First-principles data

Experimentally, bulk MoO3 (Pnma) has a band gap of 2.9 eV (crystalline). r2SCAN predicts that an atomically thin sheet of molybdite (molybdenum trioxide) (1 layer) has a theoretical band gap of 2.0 eV. PBE gives the neutral Fᵢ defect in Ga₃Sb₂As in Imm2 (30-atom cell, from the pure elements) (remark: doubtful: it includes the strain energy of another functional's geometry) an energy of formation of -1.9 eV. PBE+D3 gives an atomically thin sheet of LaLuTe₆ in Amm2 (2 layers) (remark: doubtful) an electron work function of 4.8 eV. Experiment gives SiO2 (phase not stated) a mean surface energy of 0.287 J/m². r2SCAN gives the (100) surface of SiO2 in Pna21 (10.2 Å film) (remark: doubtful: it includes the strain energy of another functional's geometry) an E_surf of 2.2 J/m^2.